Computed values

Crystal, System, Functional, Remark, Stable charge across the gap of amorphous InGa3Zn2O8 [e]
Si on Ga's site near the interface of amorphous HfO2 on amorphous InGa3Zn2O8, "0.6 Å into the amorphous InGa3Zn2O8 from interface 2, at a site bonded to 4 O", HISS, one site in one model; shallow levels aren't counted, 1